ordered GaSe$_{0.5}$S$_{0.5}$, $\mathrm{Sb_{Se}}$ in a sheet, sublattice concentration 1/8 | HSE06 | substitution energy: 2.48 eV
CrHfAs (P31m, no. 157), $\mathrm{Mo_{Cr}}$, sublattice concentration 1/9 | r2SCAN (remark: doubtful: it includes the strain energy of another functional's geometry) | substitution energy: -0.42 eV
Co$_2$FeAlMn$_4$C$_8$ (C2, no. 5) | PBEsol | heat of formation: 0.44 eV per atom
MnHfF6 (Fm-3m), Y substituting for Hf, 1 in 4 | PBEsol | substitution energy: -0.08 eV
Al$_2$Cu$_4$Co (R$\bar{3}$m, no. 166) | AM05 | density of states N(E) averaged over approximately E$_F$ ± 0.4 eV: 0.534 states/eV per atom | electron spin polarization in an energy window around E$_F$: -17.36 % | max. atomic spin moment m$_s$: 0.675 μ_B
ZnNiY$_2$ (P4/mmm, no. 123), (1 1 0) surface, 12.1 Å slab | LDA | theoretical VBM–CBM gap: 0.00 eV
plumbic oxide (Pnma, no. 62) | LDA | density of states N(E) averaged over approximately E$_F$ ± 0.4 eV: 0.533 states/eV per atom
Co$_4$Zr$_3$Mg (C2/m, no. 12) | r2SCAN | net magnetic moment μ: 0.30 μB/atom